First-principles data

Task: estimate the r²SCAN result for Zr8In4Cd3Ga (I4/mmm) (-1% uniaxial strain along [001]).
Answer: volume 21.3 Å3/atom

Q: What does OFR2 give for rhombohedral CrTi3Zr2 (R-3m, #166)?
A: The density of states within about 0.2 eV of the Fermi energy is 1.386 states/eV per atom, the spin polarization near the Fermi level is -17.47 % and the maximum atom-resolved spin moment is 2.272 μ_B.

Task: estimate the MACE-MPA-0+D3(BJ) (machine-learned potential) result for orthorhombic Ag2Ba2O2Se (Immm, #71).
Answer: volume 21.6 Å3/atom

Task: estimate the r²SCAN result for rhombohedral TlLuSe2 (R-3m, #166).
Answer: K_0 44 GPa

Task: estimate the PBE0 result for α-SnWO4 (+1.2% shear strain between [010] and [001]) (remark: doubtful: the differences between the cells may be largely numerical noise or rounding).
Answer: calculated E_gap 2.84 eV
Experimentally, unstrained SnWO4 (α, orthorhombic, Pnna) has a band gap of 1.7 eV.

Task: estimate the PBEsol result for CaAg6Ge2 (P4/mmm) (+2% biaxial strain in the (001) plane, other dimensions held).
Answer: density of states within about 0.2 eV of the Fermi energy 0.282 states/eV per atom, energy relative to the unstrained structure 7.879 meV atom⁻¹ and mean biaxial stress (tension positive) 3.244 GPa

Task: estimate the r²SCAN result for orthorhombic Lu2NO (Imma, #74).
Answer: crystallographic density D_x 12.10 g/cc, mean distance to the closest neighbouring atom 2.336 Å, unit-cell parameter a 6.652 Å, b-axis lattice constant 9.419 Å and c-axis length 6.659 Å

Task: estimate the r²SCAN result for tetragonal Pd5Ni7Ti2Sc2 (I-42m, #121) (+3% biaxial strain in the (001) plane, other dimensions held).
Answer: mean distance to the closest neighbouring atom 2.662 Å, minimum distance from Ni to its nearest neighbors 2.630 Å and longest Ni–neighbour distance in the first coordination sphere 2.784 Å

Task: estimate the r²SCAN result for hexagonal ordered Cs2Rb0.5K0.5P (P-6m2, #187) (remark: doubtful).
Answer: directionally averaged hole effective mass (harmonic mean) 1.793 m_e

Q: What does HSE06 give for baddeleyite-type HfO2 (+4.5% shear strain between [010] and [001])?
A: The m_e* is 1.40 m_e.

Q: What does SG4 give for rhombohedral Zn3Hg3CdTe7 (R3m, #160) (+2.4% biaxial strain in the (0001) plane, other dimensions held)?
A: The energy relative to the unstrained structure is 10.26 meV atom⁻¹ and the mean biaxial stress (tension positive) is 2.145 GPa.

Task: estimate the MS0 result for tetragonal Ag2CoSc3 (P4/mmm, #123) (+1.5% biaxial strain in the (001) plane).
Answer: density of states within about 0.2 eV of the Fermi energy 0.620 states/eV per atom, spin polarization near the Fermi level 11.14 % and maximum atom-resolved spin moment 1.375 μ_B